Calculated properties

LiScNiGe [F-43m] by PBEsol (remark: doubtful) => mean electronic relative permittivity 20.63, long-wavelength refractive index (mean over directions) 4.542
Bi2WO6 [Aea2] by PBEsol => lowest optical phonon at the zone centre (negative if imaginary) -39.29 cm⁻¹, mean electronic relative permittivity 6.362, long-wavelength refractive index (mean over directions) 2.522
LaGaAl [C2/m] by HSE06 => volume 23 Å³ per atom
VTaMoRu [P4mm] by MS0 => volume 15 Å³ per atom